Calculations on bismuth substituting for titanium (BiTi) in anatase TiO2 (I41/amd, #141) (charge 0, spin 1/2, about D2d symmetry, nucleus: Bi with 6 O at 2.11 to 2.18 Å, part of the defect and with the most spin) with PBEsol on HSE06 geometries (remark: this charge is never the stable one; the isotropic part lacks core polarization) yield an isotropic ²⁰⁹Bi hyperfine coupling a of 23287 MHz and an axial ²⁰⁹Bi hyperfine coupling b (A∥ = a + 2b) of -3.55 MHz.